We ran LDA on TiVO4 [Pmn21] (+2.25% shear strain between [001] and [100]) and found that its total magnetic moment per atom is 0.17 μB/atom.
When a two-dimensional structure of Se$_2$V is calculated with PBEsol (remark: doubtful), the total magnetic moment per atom is 0.08 μB/atom.
We ran PBEsol on Ti3VO6 [Pm] (+2% uniaxial strain along [010], other dimensions held) and found that its total magnetic moment per atom is 0.02 μB/atom.
When Ba$_2$IrO$_6$Sr [Fm$\bar{3}$m, cubic] is calculated with LDA (remark: not the ground state), the total magnetic moment per atom is 0.18 μB/atom.
We ran PBEsol on cubic perovskite F$_3$KMn [Pm$\bar{3}$m, cubic] (opposite spins on successive (111) layers) and found that its total magnetic moment per atom is 0.00 μB/atom.
We ran PBE on MnNbCl6 [P-31m] and found that its total magnetic moment per atom is 0.50 μB/atom.
When EuPd2Sn2 [P4/nmm] (+1.5% biaxial strain in the (100) plane) is calculated with PBEsol, the total magnetic moment per atom is 1.38 μB/atom.
We ran PBEsol on Fe$_2$O$_6$PbTi [R3, rhombohedral] (keeping the PbFe$_2$SnO$_6$ lattice) and found that its total magnetic moment per atom is 0.00 μB/atom.
We ran PBE+U on Al$_{10}$GdRu$_2$ [Cmcm, orthorhombic] and found that its total magnetic moment per atom is 0.00 μB/atom.
When Pb2FeNbO6 [P4/mmm] is calculated with PBE, the total magnetic moment per atom is 0.42 μB/atom.
We ran PBE+U on As$_7$Gd$_2$Rh$_{12}$ [P$\bar{3}$, trigonal] and found that its total magnetic moment per atom is 0.68 μB/atom.
When Fe6PtAu [P4/mmm] (-0.75% uniaxial strain along [110]) is calculated with PBEsol, the total magnetic moment per atom is 2.01 μB/atom.